| Compound | Symmetry | Case | Theory | Result |
|---|---|---|---|---|
| Mg<sub>3</sub>In<sub>2</sub>Ga | Cmmm, #65 | (010)-oriented surface, film thickness 13.6 Å | DFT-LDA | work function 4.07 eV |
| CaAl<sub>2</sub>Te<sub>4</sub> | P4/nbm, #125 | (100)-oriented surface, film thickness 4.0 Å | HSE | ionization potential 6.00 eV |